DFT results

1. monoclinic barium diazide (P2_1/m), point defect V_Ba: r2SCAN with HSE06 band edges (remark: further charges may be stable) number of unpaired electrons in the 0 charge state 0.00, number of unpaired electrons in the -1 charge state 1, number of unpaired electrons in the -2 charge state 0.00
2. tetragonal AlMg2AgTe4 (I-42m), point defect V_Ag: r2SCAN+rVV10 with HSE06 band edges (remark: further charges may be stable) number of unpaired electrons in the 0 charge state 1, number of unpaired electrons in the -1 charge state 0.00